Computed values

amorphous In-Ga-Zn-O (In:Ga:Zn = 1:3:6), nearest metal to an H on metal at an O vacancy holding one H (charge -1; with two electrons trapped on metals)
functional: r²SCAN ΔSCF
remark: not checked against measurements; a learned potential made the glass; without the cell's charged background, about 0.2 eV higher per unit of positive charge; some sites may ionize in a larger cell; some sites include a lasting rearrangement of the glass; most sites are probably less stable than at charge +1
Zn 2p BE shift vs. the defect-free film's Zn mean (average of 16 Zn sites): 0.10 eV
lowest Zn 2p chemical shift from the mean zinc binding energy in the defect-free film (16 sites where the atom is zinc): -0.31 eV
Zn 2p binding energy minus its mean over Zn atoms in the defect-free film, highest of 16 sites where the atom in question is Zn: 0.46 eV

amorphous In-Zn oxide (In:Zn = 1:2), Zn atom (with a share of the trapped electrons; neighbours O at 1.96, 1.99 and 2.02 Å; nearest metal Zn at 2.49 Å; 4.01 Å from the defect) at interstitial H (charge -1; as a hydroxyl; nearest metals Zn at 2.5 Å, Zn at 2.6 Å, Zn at 2.6 Å, In at 2.7 Å and In at 2.7 Å)
functional: r²SCAN ΔSCF
remark: not checked against measurements; a learned potential made the glass; it may ionize in a larger cell; metals trap two of the electrons, and in HSE06 such forms are almost never as stable as charge +1; includes a lasting rearrangement of the glass; without the cell's charged background, about 0.2 eV higher per unit of positive charge
Zn 2p core-level binding energy shift relative to the Zn average in the defect-free film: -0.24 eV

amorphous GaZnO_x (Ga/Zn = 1/1), Zn atom (neighbours O at 1.86, 2.02, 2.16 and 2.18 Å; nearest metal Zn at 2.87 Å; 2.42 Å from the defect) at an O vacancy (charge +2; the missing O was bonded to 1 Ga and 2 Zn; nearest metals Zn at 1.9 Å, Ga at 2.4 Å, Zn at 2.4 Å, Ga at 2.7 Å and Zn at 2.8 Å)
functional: HSE06 ΔSCF on r²SCAN geometries
remark: not checked against measurements; a learned potential made the glass; without the cell's charged background, about 0.2 eV higher per unit of positive charge
Zn 2p core-level binding energy shift relative to the Zn average in the defect-free film: 0.73 eV

amorphous In-Ga-Zn oxide (In:Ga:Zn = 4:1:1), Zn atom (neighbours O at 1.88, 2.00 and 2.06 Å; H at 1.62 Å; nearest metal In at 3.02 Å; 1.62 Å from the defect) at an O vacancy holding one H (charge -1; as H on metal; the missing O was bonded to 3 In and 1 Zn; nearest metals In at 1.9 Å, Zn at 2.2 Å, In at 2.3 Å, In at 2.5 Å and Ga at 3.2 Å)
functional: LAK ΔSCF on r²SCAN geometries
remark: not checked against measurements; a learned potential made the glass; it may ionize in a larger cell; metals trap two of the electrons, and in HSE06 such forms are almost never as stable as charge +1; without the cell's charged background, about 0.2 eV higher per unit of positive charge
Zn 2p core-level binding energy shift relative to the Zn average in the defect-free film: -0.46 eV

amorphous In-Ga-Zn-O (In:Ga:Zn = 3:1:1), Zn atom (with a share of the trapped electrons; neighbours O at 2.07, 2.18, 2.26 and 2.38 Å; nearest metal In at 2.68 Å; 5.28 Å from the defect) at interstitial H (charge -1; as a hydroxyl; nearest metals In at 2.3 Å, Zn at 2.3 Å, Zn at 2.6 Å, In at 2.7 Å and In at 2.8 Å)
functional: LAK ΔSCF on r²SCAN geometries
remark: not checked against measurements; a learned potential made the glass; it may ionize in a larger cell; metals trap two of the electrons, and in HSE06 such forms are almost never as stable as charge +1; without the cell's charged background, about 0.2 eV higher per unit of positive charge
Zn 2p core-level binding energy shift relative to the Zn average in the defect-free film: 0.07 eV

amorphous In-Ga-Zn-O (In:Ga:Zn = 2:1:2), Zn atom (neighbours O at 1.84, 1.89 and 1.98 Å; nearest metal In at 3.09 Å; 2.76 Å from the defect) at an O vacancy (charge +2; the missing O was bonded to 2 In and 1 Zn; nearest metals In at 2.3 Å, Zn at 2.6 Å, Zn at 2.8 Å, In at 2.9 Å and Zn at 3.2 Å)
functional: LAK ΔSCF on r²SCAN geometries
remark: not checked against measurements; a learned potential made the glass; without the cell's charged background, about 0.2 eV higher per unit of positive charge
Zn 2p core-level binding energy shift relative to the Zn average in the defect-free film: 0.89 eV

amorphous In-Ga-Zn-O (In:Ga:Zn = 3:1:2), nearest metal to an H on metal at an O vacancy holding one H (charge +1)
functional: LAK ΔSCF on r²SCAN geometries
remark: not checked against measurements; a learned potential made the glass; without the cell's charged background, about 0.2 eV higher per unit of positive charge; some sites include a lasting rearrangement of the glass
Zn 2p BE shift vs. the defect-free film's Zn mean (average of 9 Zn sites): 0.31 eV
lowest Zn 2p chemical shift from the mean zinc binding energy in the defect-free film (9 sites where the atom is zinc): 0.01 eV
Zn 2p binding energy minus its mean over Zn atoms in the defect-free film, highest of 9 sites where the atom in question is Zn: 0.58 eV

amorphous InZnO_x (In/Zn = 1/5), Zn atom (with a share of the trapped electrons; neighbours O at 1.94 and 2.06 Å; nearest metal Zn at 2.43 Å; 2.04 Å from the defect) at interstitial H (charge -1; as a hydroxyl; nearest metals Zn at 2.0 Å, Zn at 2.3 Å, Zn at 2.5 Å, Zn at 2.5 Å and Zn at 2.8 Å)
functional: LAK ΔSCF on r²SCAN geometries
remark: not checked against measurements; a learned potential made the glass; it may ionize in a larger cell; metals trap two of the electrons, and in HSE06 such forms are almost never as stable as charge +1; without the cell's charged background, about 0.2 eV higher per unit of positive charge
Zn 2p core-level binding energy shift relative to the Zn average in the defect-free film: 0.44 eV

amorphous InZnO_x (In/Zn = 1/3), Zn atom (neighbours O at 1.83, 1.86 and 1.97 Å; nearest metal Zn at 2.91 Å; 2.24 Å from the defect) at an O vacancy (charge +2; the missing O was bonded to 1 In and 3 Zn; nearest metals Zn at 2.2 Å, Zn at 2.4 Å, Zn at 2.4 Å, In at 2.6 Å and Zn at 3.1 Å)
functional: r²SCAN ΔSCF
remark: not checked against measurements; a learned potential made the glass; without the cell's charged background, about 0.2 eV higher per unit of positive charge
Zn 2p core-level binding energy shift relative to the Zn average in the defect-free film: 0.71 eV

amorphous GaZnO_x (Ga/Zn = 1/5), Zn atom (with a share of the trapped electrons; neighbours O at 2.03, 2.05 and 2.05 Å; nearest metal Zn at 2.54 Å; 1.27 Å from the defect) at an O vacancy (charge 0; the missing O was bonded to 4 Zn; nearest metals Zn at 1.3 Å, Zn at 1.7 Å, Zn at 1.8 Å, Zn at 2.9 Å and Zn at 3.5 Å)
functional: r²SCAN ΔSCF
remark: not checked against measurements; a learned potential made the glass
Zn 2p core-level binding energy shift relative to the Zn average in the defect-free film: -0.16 eV

zinc-blende ZnS (F-43m), pair made of Na incorporated on the Zn sublattice and an interstitial H atom (Na$_{Zn}$–H$_{i}$), charge 0, atom: Zn with 4 S at 2.28 to 2.40 Å and 1 Na at 2.84 Å, 2.8 Å from the defect
functional: HSE06 ΔSCF on r²SCAN geometries
remark: such values missed their lab check, which had only other elements
Zn 2p core-level binding energy shift from the defect-free crystal: 0.03 eV

amorphous In-Ga-Zn-O (In:Ga:Zn = 5:1:6), Zn atom (neighbours O at 1.96, 2.03 and 2.03 Å; H at 1.68 Å; nearest metal Zn at 2.87 Å; 1.68 Å from the defect) at two interstitial H from a split H2 (charge 0; as one H on metal and a hydroxyl; the metals nearest to either H are Zn at 1.7 Å, Zn at 1.8 Å, In at 2.7 Å, Zn at 2.7 Å and Zn at 2.7 Å)
functional: r²SCAN ΔSCF
remark: not checked against measurements; a learned potential made the glass
Zn 2p core-level binding energy shift relative to the Zn average in the defect-free film: 0.23 eV

amorphous In-Ga-Zn-O (In:Ga:Zn = 1:1:2), Zn atom (neighbours O at 1.87, 1.87 and 1.92 Å; nearest metal Zn at 2.83 Å; 2.45 Å from the defect) at an O vacancy (charge +2; the missing O was bonded to 2 In, 1 Ga and 1 Zn; nearest metals In at 2.3 Å, Zn at 2.5 Å, Ga at 2.8 Å, In at 2.8 Å and Ga at 3.0 Å)
functional: r²SCAN ΔSCF
remark: not checked against measurements; a learned potential made the glass; without the cell's charged background, about 0.2 eV higher per unit of positive charge
Zn 2p core-level binding energy shift relative to the Zn average in the defect-free film: 1.00 eV

amorphous GaZnO_x (Ga/Zn = 1/2), Zn atom (neighbours O at 1.99, 2.02 and 2.04 Å; H at 1.58 Å; nearest metal Zn at 2.80 Å; 1.58 Å from the defect) at interstitial H (charge -1; as H on metal; nearest metals Zn at 1.6 Å, Zn at 1.8 Å, Ga at 3.2 Å, Ga at 3.4 Å and Zn at 3.5 Å)
functional: HSE06 ΔSCF on r²SCAN geometries
remark: not checked against measurements; a learned potential made the glass; usually not the lowest form at this charge; includes a lasting rearrangement of the glass; without the cell's charged background, about 0.2 eV higher per unit of positive charge
Zn 2p core-level binding energy shift relative to the Zn average in the defect-free film: -0.09 eV

HfO$_2$ on In$_3$GaZn$_2$O$_8$ (both amorphous), Zn atom (bonded to 3 O at 1.85 to 1.94 Å; 2.1 Å from the defect's centre; 1.5 Å into the amorphous In3GaZn2O8 from the interface) at an O vacancy (charge +2; 0.5 Å into the amorphous In3GaZn2O8 from the interface) in a stack
functional: PBEsol ΔSCF on HSE06 geometries
remark: atoms' shifts narrowly missed their lab check; one small model of the interface; includes a wider rearrangement of the stack
change in the same atom's Zn 2p binding energy on introducing the defect: 1.30 eV
contribution of initial-state effects to the zinc 2p XPS shift compared with the same atom without the defect: 1.48 eV
core-hole screening contribution to the Zn 2p shift with respect to the same atom in the absence of the defect: -0.18 eV

amorphous InZnO_x (In/Zn = 2/1), nearest metal to an H on metal at two interstitial H from a split H2 (charge 0)
functional: LAK ΔSCF on r²SCAN geometries
remark: not checked against measurements; a learned potential made the glass
Zn 2p BE shift vs. the defect-free film's Zn mean (average of 4 Zn sites): 0.18 eV
lowest Zn 2p chemical shift from the mean zinc binding energy in the defect-free film (4 sites where the atom is zinc): 0.05 eV
Zn 2p binding energy minus its mean over Zn atoms in the defect-free film, highest of 4 sites where the atom in question is Zn: 0.43 eV
1σ width of the Zn 2p core-level shift (CLS) distribution for the 4 sites where that species is Zn: 0.17 eV

amorphous In-Ga-Zn-O (In:Ga:Zn = 1:1:4), Zn atom (neighbours O at 1.98, 1.98 and 1.99 Å; H at 1.59 Å; nearest metal Zn at 2.95 Å; 1.59 Å from the defect) at an O vacancy holding one H (charge -1; as H on metal; the missing O was bonded to 1 Ga and 2 Zn; nearest metals Zn at 1.4 Å, Ga at 1.8 Å, Zn at 2.0 Å, Zn at 3.4 Å and In at 3.6 Å)
functional: LAK ΔSCF on r²SCAN geometries
remark: not checked against measurements; a learned potential made the glass; it may ionize in a larger cell; metals trap two of the electrons, and in HSE06 such forms are almost never as stable as charge +1; without the cell's charged background, about 0.2 eV higher per unit of positive charge
Zn 2p core-level binding energy shift relative to the Zn average in the defect-free film: -0.54 eV

amorphous In-Ga-Zn-O (In:Ga:Zn = 2:1:3), random atom, pristine
functional: r²SCAN ΔSCF
remark: not checked against measurements; a learned potential made the glass
average Zn 2p binding energy shift of 14 sites with respect to the Zn average in the defect-free film: 0.11 eV
lowest of 14 site-resolved zinc 2p binding-energy shifts, with the zinc mean in the defect-free film taken as zero: -0.30 eV
Zn 2p binding energy minus its mean over Zn atoms in the defect-free film, highest of 14 sites: 0.87 eV
1σ spread of the Zn 2p core-level binding-energy shift over 14 sites: 0.29 eV
avg. ΔBE(Zn 2p) (11 sites bonded to 4 O, vs. mean Zn BE of the defect-free film): 0.16 eV
avg. ΔBE(Zn 2p) (3 sites bonded to 5 O, vs. mean Zn BE of the defect-free film): -0.10 eV

amorphous In-Ga-Zn-O (In:Ga:Zn = 5:1:3), Zn atom (with a share of the trapped electrons; neighbours O at 2.00, 2.02 and 2.03 Å; nearest metal Ga at 2.46 Å; 1.57 Å from the defect) at an O vacancy (charge 0; the missing O was bonded to 1 In, 1 Ga and 1 Zn; nearest metals Ga at 1.4 Å, Zn at 1.6 Å, In at 2.1 Å, Zn at 3.3 Å and Zn at 3.4 Å)
functional: HSE06 ΔSCF on r²SCAN geometries
remark: not checked against measurements; a learned potential made the glass
Zn 2p core-level binding energy shift relative to the Zn average in the defect-free film: -0.04 eV

cuprite (red copper oxide), pair made of Zn incorporated on the Cu sublattice and Zn incorporated on the Cu sublattice (Zn$_{Cu}$–Zn$_{Cu}$), charge 0, atom: Zn with 2 O at 1.96 Å and 1 Zn at 2.34 Å, part of the defect
functional: HSE06 ΔSCF on r²SCAN geometries
remark: such values missed their lab check, which had only other elements
Zn 2p core-level binding energy shift relative to substitutional Zn on the Cu site in charge state +1: -1.89 eV

amorphous HfO2 on amorphous InGaZn4O7, Zn atom (bonded to 3 O at 1.97 to 2.06 Å and 1 Zn at 2.79 Å; 1.8 Å from the defect's centre; 5.6 Å into the amorphous InGaZn4O7 from the interface) at an O vacancy (charge 0; 5.5 Å into the amorphous InGaZn4O7 from the interface) in a stack
functional: PBEsol ΔSCF on HSE06 geometries
remark: atoms' shifts narrowly missed their lab check; one small model of the interface
ΔBE(Zn 2p) vs. the interior mean of defect-free amorphous InGaZn$_4$O$_7$: -0.06 eV
initial-state component of the Zn 2p binding-energy shift, referenced to the average peak position inside the pristine a-InGaZn$_4$O$_7$: 0.54 eV
final-state term in ΔE$_B$(Zn 2p), taking the interior mean of the defect-free amorphous InGaZn$_4$O$_7$ as zero: -0.60 eV

amorphous In-Ga-Zn-O (In:Ga:Zn = 1:4:1), Zn atom (neighbours O at 1.90, 1.96, 1.98 and 2.10 Å; nearest metal Ga at 2.89 Å; 2.66 Å from the defect) at an O vacancy (charge +2; the missing O was bonded to 2 Ga and 1 Zn; nearest metals Ga at 1.6 Å, Ga at 2.4 Å, Zn at 2.7 Å, Ga at 3.0 Å and Ga at 3.5 Å)
functional: r²SCAN ΔSCF
remark: not checked against measurements; a learned potential made the glass; includes a lasting rearrangement of the glass; without the cell's charged background, about 0.2 eV higher per unit of positive charge
Zn 2p core-level binding energy shift relative to the Zn average in the defect-free film: 0.72 eV

amorphous In-Ga-Zn-O (In:Ga:Zn = 1:3:2), Zn atom (with a share of the trapped electrons; neighbours O at 1.97, 2.04 and 2.13 Å; nearest metal In at 2.57 Å; 2.4 Å from the defect) at interstitial H (charge -1; as a hydroxyl; nearest metals Zn at 2.4 Å, Zn at 2.4 Å, Zn at 2.4 Å, Ga at 2.6 Å and In at 2.7 Å)
functional: r²SCAN ΔSCF
remark: not checked against measurements; a learned potential made the glass; metals trap two of the electrons, and in HSE06 such forms are almost never as stable as charge +1; includes a lasting rearrangement of the glass; without the cell's charged background, about 0.2 eV higher per unit of positive charge
Zn 2p core-level binding energy shift relative to the Zn average in the defect-free film: -0.41 eV

beta-Ga2O3 (C2/m), Zn on Ga's site next to Zr on Ga's site, charge 0, on the Ga site with 6 O at 1.94 to 2.07 Å, atom: Zn with 6 O at 1.99 to 2.29 Å, part of the defect
functional: PBEsol ΔSCF on r²SCAN geometries
remark: such values missed their lab check, which had only other elements
Zn 2p core-level binding energy shift relative to substitutional Zn on the Ga site in charge state -1: 0.57 eV

amorphous Al2O3 on amorphous InGaZn4O7, Zn atom (bonded to 3 O at 1.97 to 2.11 Å and 1 N at 2.05 Å; bonded to the added N; 0.4 Å into the amorphous InGaZn4O7 from the interface) at an O vacancy with 2 N in place of 2 O beside it (charge +3; spin moment 1 μB; 0.8 Å into the amorphous Al2O3 from the interface) in a stack
functional: HSE06 ΔSCF
remark: atoms' shifts narrowly missed their lab check; one small model of the interface; the mean of any spin-split line; includes a wider rearrangement of the stack; atoms move off their sites
ΔBE(Zn 2p) vs. the interior mean of defect-free amorphous InGaZn$_4$O$_7$: 1.09 eV

amorphous InZnO_x (In/Zn = 1/1), Zn atom (neighbours O at 1.89, 2.00, 2.00 and 2.03 Å; nearest metal In at 3.01 Å; 2.49 Å from the defect) at interstitial H (charge +1; as a hydroxyl; nearest metals Zn at 2.5 Å, Zn at 2.5 Å, In at 2.7 Å, In at 3.0 Å and In at 3.0 Å)
functional: HSE06 ΔSCF on r²SCAN geometries
remark: not checked against measurements; a learned potential made the glass; without the cell's charged background, about 0.2 eV higher per unit of positive charge
Zn 2p core-level binding energy shift relative to the Zn average in the defect-free film: 0.15 eV

zinc-blende ZnSe (F-43m), In on Zn's site, charge +1, atom: Zn with 4 Se at 2.44 to 2.49 Å, 4.1 Å from the defect
functional: HSE06 ΔSCF on r²SCAN geometries
remark: such values missed their lab check, which had only other elements
Zn 2p core-level binding energy shift from the defect-free crystal: 0.38 eV

amorphous In-Ga-Zn-O (In:Ga:Zn = 2:1:1), Zn atom (neighbours O at 1.94, 1.96, 1.98 and 2.01 Å; nearest metal Zn at 2.77 Å), quenched structure 8, no defects
functional: HSE06 ΔSCF on r²SCAN geometries
remark: not checked against measurements; a learned potential made the glass
Zn 2p core-level binding energy shift relative to the Zn average in the defect-free film: -0.34 eV

amorphous GaZnO_x (Ga/Zn = 2/1), Zn atom (neighbours O at 1.93, 1.94, 1.99 and 2.05 Å; nearest metal Zn at 2.68 Å; 2.5 Å from the defect) at interstitial H (charge +1; as a hydroxyl; nearest metals Ga at 2.4 Å, Zn at 2.5 Å, Ga at 2.6 Å, Ga at 3.0 Å and Ga at 3.1 Å)
functional: LAK ΔSCF on r²SCAN geometries
remark: not checked against measurements; a learned potential made the glass; without the cell's charged background, about 0.2 eV higher per unit of positive charge
Zn 2p core-level binding energy shift relative to the Zn average in the defect-free film: 0.13 eV

low-density amorphous InGaZnO$_4$ (5.24 g/cm³), metal atom (of those within 4 Å) whose 1s level changes most at interstitial H (charge +1)
functional: r²SCAN ΔSCF
remark: not checked against measurements; a learned potential made the glass; without the cell's charged background, about 0.2 eV higher per unit of positive charge; some sites include a lasting rearrangement of the glass
Zn 2p BE shift vs. the defect-free film's Zn mean (average of 16 Zn sites): 0.33 eV
lowest Zn 2p chemical shift from the mean zinc binding energy in the defect-free film (16 sites where the atom is zinc): -0.16 eV
Zn 2p binding energy minus its mean over Zn atoms in the defect-free film, highest of 16 sites where the atom in question is Zn: 1.02 eV
avg. ΔBE(Zn 2p) (12 sites bonded to 4 O, vs. mean Zn BE of the defect-free film): 0.24 eV

amorphous In-Ga-Zn-O (In:Ga:Zn = 1:2:1), Zn atom (neighbours O at 1.94, 1.96 and 2.05 Å; H at 1.66 Å; nearest metal Ga at 2.91 Å; 1.66 Å from the defect) at an O vacancy holding one H (charge +1; as H on metal; the missing O was bonded to 1 In and 2 Zn; nearest metals Zn at 1.9 Å, In at 1.9 Å, Zn at 1.9 Å, Ga at 3.5 Å and Ga at 3.7 Å)
functional: HSE06 ΔSCF on r²SCAN geometries
remark: not checked against measurements; a learned potential made the glass; includes a lasting rearrangement of the glass; without the cell's charged background, about 0.2 eV higher per unit of positive charge
Zn 2p core-level binding energy shift relative to the Zn average in the defect-free film: 0.57 eV

amorphous In-Zn oxide (In:Zn = 5:1), Zn atom (with a share of the trapped electrons; neighbours O at 1.94, 1.96 and 2.06 Å; nearest metal In at 2.65 Å; 4.12 Å from the defect) at interstitial H (charge -1; as a hydroxyl; nearest metals In at 2.5 Å, In at 2.6 Å, In at 2.6 Å, In at 2.8 Å and In at 2.9 Å)
functional: HSE06 ΔSCF on r²SCAN geometries
remark: not checked against measurements; a learned potential made the glass; it may ionize in a larger cell; metals trap two of the electrons, and in HSE06 such forms are almost never as stable as charge +1; without the cell's charged background, about 0.2 eV higher per unit of positive charge
Zn 2p core-level binding energy shift relative to the Zn average in the defect-free film: -0.21 eV